Calculated properties

- Cl-modified a-HfO2 (O → 2 Cl, 5.0 per nm²), initially bare, recoil ejection of HfCl3 from the surface, outward-normal kick to the whole HfCl3 group, 1 Hf-O and 2 Hf-Cl bonds to the surface, Hf 1.94 Å below the highest atom, 1.19 nm² cell, 0 K: DFT-r2SCAN (remark: a learned potential made the glass) interatomic distance in the Hf–O bond to the surface before momentum transfer 2.24 Å, mean length of its Hf–Cl bonds with the surface prior to the kick 2.67 Å, average intra-group Hf-Cl bond length before the kick 2.32 Å, pre-recoil total Bader charge of the fragment 0.63 e, net atomic charge from Bader analysis of the Hf atom about to be kicked 2.38 e, average Bader charge on the bonded Cl neighbours prior to recoil -0.67 e